Computed values

Q: What does DFT (r2SCAN) give for F at an interstitial site in low-density amorphous InGaZnO$_4$, ρ = 4.75 g cm⁻³ (charge -1, as a fluoride ion, with F bonded to In at 2.10 Å, In at 2.23 Å) (remark: a learned potential made the glass)?
A: The wavenumber of the highest harmonic normal mode of the defect in a frozen host is 390 cm-1 and the Bader charge q$_{Bader}$ of that F is -0.78 e.